FePd$_3$ (C2/m), Cd atom occupying a Pd lattice site (site 3 of 3), 1 in 24 by PBEsol+DMFT -> long-time d-shell moment in the paramagnet (maximum over sites) 3.016 μB, highest instantaneous on-site magnetic moment of the d electrons 3.119 μB
wolframite-type indium vanadate by PBEsol+DMFT -> long-time d-shell moment in the paramagnet (maximum over sites) 0.058 μB, highest instantaneous on-site magnetic moment of the d electrons 1.453 μB
LiCrBr$_4$ (P2/m), nanosheet, 1 layer by PBEsol+DMFT -> long-time d-shell moment in the paramagnet (maximum over sites) 3.158 μB, highest instantaneous on-site magnetic moment of the d electrons 3.328 μB
Mn4IrPt3Sn4 (P-43m) by PBEsol+DMFT -> long-time d-shell moment in the paramagnet (maximum over sites) 3.874 μB, highest instantaneous on-site magnetic moment of the d electrons 3.983 μB
Mg$_{12}$RhIn$_3$ (P4/mmm), Tl atom occupying an In lattice site (site 2 of 2), 1 in 6 by PBEsol+DMFT -> long-time d-shell moment in the paramagnet (maximum over sites) 0.026 μB, highest instantaneous on-site magnetic moment of the d electrons 0.936 μB
Mn$_5$Ge (Cmmm) by PBEsol+DMFT -> long-time d-shell moment in the paramagnet (maximum over sites) 2.645 μB, highest instantaneous on-site magnetic moment of the d electrons 3.015 μB
Ba$_2$RhAgN (P4/mmm) by PBEsol+DMFT -> long-time d-shell moment in the paramagnet (maximum over sites) 0.076 μB, highest instantaneous on-site magnetic moment of the d electrons 1.128 μB, effective mass enhancement 1.040
Mn$_3$FeAu$_8$Zn$_4$ (Pm$\bar{3}$m) by PBEsol+DMFT -> long-time d-shell moment in the paramagnet (maximum over sites) 3.656 μB, highest instantaneous on-site magnetic moment of the d electrons 3.759 μB
half-Heusler ZrPdGe (F-43m), (110) surface, 4.3 Å film by PBEsol+DMFT -> long-time d-shell moment in the paramagnet (maximum over sites) 0.000 μB, highest instantaneous on-site magnetic moment of the d electrons 0.802 μB
W3MoSe6Te2 (Imm2), neutral Se vacancy (next to 3 W), 24-atom cell by PBEsol+DMFT -> long-time d-shell moment in the paramagnet (maximum over sites) 0.038 μB, highest instantaneous on-site magnetic moment of the d electrons 1.757 μB
ZrMn$_6$Ge$_6$ (P6/mmm), Ga atom occupying a Ge lattice site (site 2 of 3), 5.56% Ga by PBEsol+DMFT -> long-time d-shell moment in the paramagnet (maximum over sites) 1.697 μB, highest instantaneous on-site magnetic moment of the d electrons 2.481 μB
WFePt$_2$ (P4/mmm), Hf atom occupying a W lattice site, 1 in 8 by PBEsol+DMFT -> long-time d-shell moment in the paramagnet (maximum over sites) 2.683 μB, highest instantaneous on-site magnetic moment of the d electrons 2.866 μB
D03 Fe$_3$Ga (Fm$\bar{3}$m) by PBEsol+DMFT -> long-time d-shell moment in the paramagnet (maximum over sites) 2.351 μB, highest instantaneous on-site magnetic moment of the d electrons 2.629 μB
(100) Co$_3$Pd surface (I4/mmm), 5.4 Å film by PBEsol+DMFT -> long-time d-shell moment in the paramagnet (maximum over sites) 1.877 μB, highest instantaneous on-site magnetic moment of the d electrons 1.963 μB
Rh2Pt7 (P-31m), Co substituting for Pt (next to 6 Pt and 6 Rh), 1 in 21 by PBEsol+DMFT -> long-time d-shell moment in the paramagnet (maximum over sites) 1.816 μB, highest instantaneous on-site magnetic moment of the d electrons 2.053 μB
monoclinic aluminum niobate (C2/m), Zr atom occupying an Al lattice site, 1 in 6 by PBEsol+DMFT -> long-time d-shell moment in the paramagnet (maximum over sites) 0.724 μB, highest instantaneous on-site magnetic moment of the d electrons 1.504 μB
Ba$_3$LaFe$_2$O$_9$ (P$\bar{3}$m1) by PBEsol+DMFT -> long-time d-shell moment in the paramagnet (maximum over sites) 3.410 μB, highest instantaneous on-site magnetic moment of the d electrons 3.615 μB
NbPt2Se3Te3 (Cm) by PBEsol+DMFT -> long-time d-shell moment in the paramagnet (maximum over sites) 0.232 μB, highest instantaneous on-site magnetic moment of the d electrons 1.748 μB, effective mass enhancement 1.079
(001) Ta$_2$Ru surface (I4/mmm), 9.7 Å film by PBEsol+DMFT -> long-time d-shell moment in the paramagnet (maximum over sites) 0.142 μB, highest instantaneous on-site magnetic moment of the d electrons 1.514 μB, effective mass enhancement 1.055
(001) Pt$_2$Ni surface (I4/mmm), 22.0 Å film by PBEsol+DMFT -> long-time d-shell moment in the paramagnet (maximum over sites) 0.407 μB, highest instantaneous on-site magnetic moment of the d electrons 1.084 μB, effective mass enhancement 1.456
Ba$_2$Cu$_3$O$_4$Br$_2$ (Fmmm) by PBEsol+DMFT -> long-time d-shell moment in the paramagnet (maximum over sites) 0.833 μB, highest instantaneous on-site magnetic moment of the d electrons 0.936 μB
Ba$_2$TiSe$_4$, slab model of the (100) surface, about 7 Å thick (on the ordered crystal's own axes) by PBEsol+DMFT -> long-time d-shell moment in the paramagnet (maximum over sites) 0.057 μB, highest instantaneous on-site magnetic moment of the d electrons 1.501 μB
HfNbPtS$_6$ (P3m1), neutral Pt antisite on the S site (site 6 of 6), 36-atom cell by PBEsol+DMFT -> long-time d-shell moment in the paramagnet (maximum over sites) 0.258 μB, highest instantaneous on-site magnetic moment of the d electrons 1.692 μB
Fe2IrRh6 (C2/m) by PBEsol+DMFT -> long-time d-shell moment in the paramagnet (maximum over sites) 2.177 μB, highest instantaneous on-site magnetic moment of the d electrons 2.629 μB